| Formula | Space group | Case | Method | RPBE-calculated adsorption energy E<sub>ads</sub> for CH<sub>3</sub> [eV] |
|---|---|---|---|---|
| Cu<sub>2</sub>NiGe (0001) | P-3m1, #164 | slab: large | RPBE | 1.20 |
| CuCo<sub>2</sub>RhTe<sub>6</sub> (0001) | P-31m, #162 | - | RPBE | 0.78 |